## Ba2AuTe2F2 [P-4m2], neutral F vacancy (site 1 of 2), 28-atom cell, from the pure elements
r²SCAN results
ΔE_f: 4.66 eV